DFT results

CoSi$_{2}$ (space group #225), free-standing 0.62 nm diameter [110] nanowire, wire stoichiometry Co$_{3}$Si$_{6}$, 9 atoms in the 1D unit cell
functional: r2SCAN meta-GGA
remark: not checked against measurements; magnetic here, unlike the bulk, perhaps spuriously
excess energy over the bulk crystal (0 K): 1.090 eV/atom
excess energy per nominal surface area (0 K): 2.16 J/m²

W (space group Im-3m), free-standing 3.02 nm thick (111) film, 33 atomic layers
functional: r2SCAN meta-GGA
remark: not checked against measurements
excess energy over the bulk crystal (0 K): 0.252 eV/atom
excess energy per nominal surface area (0 K): 3.83 J/m²

Al (space group #225), free-standing 1.28 nm diameter [110] nanowire, 23 atoms in one repeat length
functional: RPBE on rescaled r2SCAN geometries
remark: not checked against measurements
excess energy over the bulk crystal (0 K): 0.280 eV/atom
excess energy per nominal surface area (0 K): 0.87 J/m²

Co (space group #194), free-standing 0.64 nm thick (10-10) film, slab of 6 atomic layers cleaved to leave Co 0.71 Å above the underlying plane on each face
functional: r2SCAN on rescaled PBEsol geometries
remark: not checked against measurements
excess energy over the bulk crystal (0 K): 0.485 eV/atom
excess energy per nominal surface area (0 K): 2.35 J/m²

Si$_{2}$V (space group #180), free-standing 0.21 nm thick (0001) film, 1-atomic-layer slab
functional: r2SCAN meta-GGA
remark: not checked against measurements; magnetic here, unlike the bulk, perhaps spuriously
excess energy over the bulk crystal (0 K): 1.468 eV/atom
excess energy per nominal surface area (0 K): 1.98 J/m²

Ru (space group #194), free-standing 0.62 nm diameter [2-1-10] nanowire, 6 atoms in one repeat length
functional: PBEsol on rescaled r2SCAN geometries
remark: not checked against measurements
excess energy over the bulk crystal (0 K): 1.916 eV/atom
excess energy per nominal surface area (0 K): 3.54 J/m²

RhSi (space group P213), free-standing 1.06 nm diameter [100] nanowire, 32 atoms per repeat, as Rh16Si16
functional: r2SCAN meta-GGA
remark: not checked against measurements
excess energy over the bulk crystal (0 K): 0.527 eV/atom
excess energy per nominal surface area (0 K): 1.73 J/m²

Ta (space group #229), free-standing 1.52 nm diameter [100] nanowire, 33 atoms in one repeat length
functional: r2SCAN meta-GGA
remark: not checked against measurements
excess energy over the bulk crystal (0 K): 0.807 eV/atom
excess energy per nominal surface area (0 K): 2.71 J/m²

Al$_{2}$Cu (space group #140), free-standing 0.75 nm thick (101) film, 12 atomic layers thick, Al surface and Cu subsurface layers on each side, 0.34 Å apart before relaxation
functional: r2SCAN meta-GGA
remark: not checked against measurements
excess energy over the bulk crystal (0 K): 0.289 eV/atom
excess energy per nominal surface area (0 K): 1.21 J/m²

TiN (space group Fm-3m), free-standing 2.99 nm thick (110) film, 20 atomic layers
functional: RPBE on rescaled r2SCAN geometries
remark: not checked against measurements
excess energy over the bulk crystal (0 K): 0.095 eV/atom
excess energy per nominal surface area (0 K): 2.36 J/m²

AsNb (space group #109), free-standing 1.25 nm diameter [100] nanowire, wire stoichiometry Nb$_{12}$As$_{12}$, 24 atoms in the 1D unit cell
functional: r2SCAN meta-GGA
remark: not checked against measurements; partly reconstructed from the ideal cut; magnetic here, unlike the bulk, perhaps spuriously
excess energy over the bulk crystal (0 K): 0.577 eV/atom
excess energy per nominal surface area (0 K): 1.63 J/m²

Pt (space group Fm-3m), free-standing 2.94 nm thick (100) film, 15 atomic layers
functional: RPBE on rescaled PBEsol geometries
remark: not checked against measurements
excess energy over the bulk crystal (0 K): 0.107 eV/atom
excess energy per nominal surface area (0 K): 1.61 J/m²

AlRu (space group #221), free-standing 0.48 nm diameter [100] nanowire, wire stoichiometry Al$_{2}$Ru$_{2}$, 4 atoms in the 1D unit cell
functional: RPBE on rescaled r2SCAN geometries
remark: not checked against measurements
excess energy over the bulk crystal (0 K): 1.663 eV/atom
excess energy per nominal surface area (0 K): 2.33 J/m²

SiTi (space group #62), free-standing 0.82 nm diameter [001] nanowire, wire stoichiometry Ti$_{9}$Si$_{9}$, 18 atoms in the 1D unit cell
functional: RPBE on rescaled r2SCAN geometries
remark: not checked against measurements
excess energy over the bulk crystal (0 K): 0.780 eV/atom
excess energy per nominal surface area (0 K): 1.71 J/m²

Cu (space group #225), free-standing 0.18 nm thick (100) film, 1-atomic-layer slab
functional: r2SCAN meta-GGA
remark: not checked against measurements
excess energy over the bulk crystal (0 K): 1.373 eV/atom
excess energy per nominal surface area (0 K): 1.72 J/m²

AlTi (space group #123), free-standing 0.85 nm diameter [100] nanowire, indices of the four-atom cell, 14 atoms per repeat, as Al7Ti7
functional: PBEsol on rescaled r2SCAN geometries
remark: not checked against measurements
excess energy over the bulk crystal (0 K): 1.096 eV/atom
excess energy per nominal surface area (0 K): 2.35 J/m²